IrF2(ads) on N-precovered Ir(211) with an N areal density of 3.7 × 10^14 cm⁻², supercell area of 1.09 nm²; rev-vdW-DF2 (remark: an adsorbed state may be short-lived); shortest bond from adsorbate Ir to surface Ir 2.54 Å; shortest bond from adsorbate F to surface Ir 2.19 Å; longest Ir-F bond length within the adsorbate 2.10 Å